Calculations on neutral v<sub>Mo</sub> in NbWMo<sub>2</sub>Si<sub>8</sub> [I4/mmm] (supercell size: 24 atoms) with WC yield a density of states N(E) averaged over approximately E<sub>F</sub> ± 0.4 eV of 0.289 states/eV per atom.
Calculations on Se<sub>As</sub> in BaAg<sub>4</sub>As<sub>2</sub> [P4<sub>2</sub>/mnm] (1 out of 8) with DFT-PBEsol yield a density of states N(E) averaged over approximately E<sub>F</sub> ± 0.4 eV of 0.249 states/eV per atom.